Simulation summary

| crystal | space group | system | functional | remark | maximum binding energy among the configurations examined (attraction positive) [eV] |
|---|---|---|---|---|---|
| Ru | No. 194 | Ti-S complex formed by replacing two Ru atoms with one Ti and one S, 96-site supercell | PBEsol on rescaled r2SCAN geometries | the same calculation in r2SCAN missed its lab check on indium's pairs in Cu and Ag | 0.328 |